Computed values

Task: estimate the r²SCAN+rVV10 result for a surface Si atom (bonded to 4 Ni and Si, and to S of the adsorbate; level with the adsorbate-free surface's top heavy atom) beside reacted EtSH (split into C2H5S (on Si) and H (on Si)) on bare NiSi(010), in the setting Pnma, whose b is the shortest axis (coverage 0.89 per nm²) (remark: the thin slab distorts; the surface is metastable, as it has a lower form; other products may be lower).
Answer: smallest bonded Si–Ni distance 2.25 Å, longest Si-Ni bond distance 2.38 Å, d(Si–Si) 2.48 Å and Si(surface)-S(adsorbate) bond distance 2.30 Å